Computed values

amorphous In-Ga-Zn oxide (In:Ga:Zn = 3:2:1), O atom (bonded to 2 In and 1 Ga at 1.84 to 2.11 Å), defect-free, quenched sample 5 by LAK on r2SCAN geometries (remark: such values missed their lab check; a learned potential made the glass) → C_Q (e²qQ/h) of ¹⁷O 4.81 MHz
a-InGaZnO (In:Ga:Zn = 4:1:1), O atom (bonded to 3 In; 3.39 Å from the defect) at interstitial H (charge -1; as a hydroxyl; nearest metals In at 2.6 Å, In at 2.6 Å, In at 2.7 Å, Ga at 3.1 Å and In at 3.1 Å) by HSE06 on r2SCAN geometries (remark: such values missed their lab check; a learned potential made the glass; metals trap two of the electrons, and in HSE06 such forms are almost never as stable as charge +1; includes a lasting rearrangement of the glass) → C_Q (e²qQ/h) of ¹⁷O 5.20 MHz
glassy InGaZnO4, O atom (bonded to 1 In, 1 Ga and 1 Zn; 2.58 Å from the defect) at an O vacancy holding one H (charge -1; as H on metal; the missing O was bonded to 3 In and 1 Zn; nearest metals In at 2.1 Å, In at 2.1 Å, In at 2.4 Å, Zn at 2.4 Å and Zn at 3.0 Å) by DFT (r2SCAN) (remark: such values missed their lab check; a learned potential made the glass; it may ionize in a larger cell; metals trap two of the electrons, and in HSE06 such forms are almost never as stable as charge +1) → C_Q (e²qQ/h) of ¹⁷O 4.50 MHz, electric-field-gradient (EFG) asymmetry η 0.72
a-InGaZnO (In:Ga:Zn = 2:1:3), O atom (bonded to 1 In, 1 Ga and 1 Zn at 1.92 to 2.13 Å), melt-quench model no. 5, without defects by LAK on r2SCAN geometries (remark: such values missed their lab check; a learned potential made the glass) → C_Q (e²qQ/h) of ¹⁷O 4.08 MHz
a-InGaZnO (In:Ga:Zn = 1:1:2), O atom (bonded to 2 Ga and 1 Zn; 3.64 Å from the defect) at an O vacancy (charge +2; the missing O was bonded to 1 Ga and 3 Zn; nearest metals Zn at 1.7 Å, Zn at 2.4 Å, Ga at 2.4 Å, Zn at 3.0 Å and Ga at 3.3 Å) by LAK on r2SCAN geometries (remark: such values missed their lab check; a learned potential made the glass; includes a lasting rearrangement of the glass) → C_Q (e²qQ/h) of ¹⁷O -3.23 MHz
non-crystalline In-Ga oxide of metal composition In:Ga = 2:1, O atom (bonded to 2 In and 1 Ga; 2.02 Å from the defect) at interstitial H (charge +1; as a hydroxyl; nearest metals Ga at 2.6 Å, In at 2.7 Å, In at 2.8 Å, In at 2.8 Å and Ga at 3.1 Å) by DFT (r2SCAN) (remark: such values missed their lab check; a learned potential made the glass) → C_Q (e²qQ/h) of ¹⁷O 4.03 MHz, electric-field-gradient (EFG) asymmetry η 0.71
amorphous In-Ga-Zn oxide (In:Ga:Zn = 1:4:1), O atom (bonded to 3 In; 2.72 Å from the defect) at an O vacancy holding one H (charge -1; as H on metal; the missing O was bonded to 3 Ga; nearest metals Ga at 1.7 Å, Ga at 1.7 Å, Ga at 1.7 Å, Ga at 3.5 Å and Ga at 3.7 Å) by DFT (r2SCAN) (remark: such values missed their lab check; a learned potential made the glass; metals trap two of the electrons, and in HSE06 such forms are almost never as stable as charge +1) → C_Q (e²qQ/h) of ¹⁷O 5.84 MHz, electric-field-gradient (EFG) asymmetry η 0.28
non-crystalline In-Zn oxide of metal composition In:Zn = 1:5, O atom (bonded to 1 In and 3 Zn; 3.95 Å from the defect) at an O vacancy holding two H (charge +2; as one H on metal and a hydroxyl; the missing O was bonded to 4 Zn; nearest metals Zn at 1.9 Å, Zn at 2.0 Å, Zn at 2.2 Å, Zn at 2.4 Å and Zn at 2.7 Å) by DFT (r2SCAN) (remark: such values missed their lab check; a learned potential made the glass) → C_Q (e²qQ/h) of ¹⁷O 2.36 MHz, electric-field-gradient (EFG) asymmetry η 0.22
non-crystalline In-Zn oxide of metal composition In:Zn = 1:2, O atom (neighbours Zn at 1.97 Å (which has 4 O), In at 2.07 Å (5 O), Zn at 2.10 Å (5 O), Zn at 2.41 Å (4 O); 2.37 Å from the defect) at an O vacancy (charge +2; the missing O was bonded to 2 In and 2 Zn; nearest metals Zn at 2.3 Å, Zn at 2.3 Å, In at 2.7 Å, In at 3.0 Å and Zn at 3.0 Å) by HSE06 on r2SCAN geometries (remark: such values missed their lab check; a learned potential made the glass) → C_Q (e²qQ/h) of ¹⁷O 3.39 MHz, electric-field-gradient (EFG) asymmetry η 0.10
a-InGaZnO (In:Ga:Zn = 1:3:6), O atom (bonded to 1 In, 1 Ga and 1 Zn; 3.14 Å from the defect) at an O vacancy with one H 2.4 Å away (charge -1; as H on metal; the missing O was bonded to 2 In, 1 Ga and 1 Zn; the metals nearest to the vacant site are In at 1.7 Å, Ga at 1.9 Å, Zn at 2.3 Å, In at 2.6 Å and Zn at 3.4 Å) by DFT (r2SCAN) (remark: such values missed their lab check; a learned potential made the glass; it may ionize in a larger cell; metals trap two of the electrons, and in HSE06 such forms are almost never as stable as charge +1) → C_Q (e²qQ/h) of ¹⁷O 6.13 MHz, electric-field-gradient (EFG) asymmetry η 0.51
non-crystalline Ga-Zn oxide of metal composition Ga:Zn = 2:1, O atom (bonded to 2 Ga and 1 Zn at 1.86 to 1.99 Å), melt-quench model no. 5, without defects by r2SCAN with semicore states (remark: such values missed their lab check; a learned potential made the glass) → C_Q (e²qQ/h) of ¹⁷O 3.39 MHz
non-crystalline In-Zn oxide of metal composition In:Zn = 2:1, O atom (bonded to 3 In; 2.74 Å from the defect) at interstitial H (charge -1; as H on metal; nearest metals Zn at 1.6 Å, Zn at 1.8 Å, Zn at 2.9 Å, In at 2.9 Å and In at 3.1 Å) by DFT (r2SCAN) (remark: such values missed their lab check; a learned potential made the glass; usually not the lowest form at this charge) → C_Q (e²qQ/h) of ¹⁷O -2.77 MHz, electric-field-gradient (EFG) asymmetry η 0.81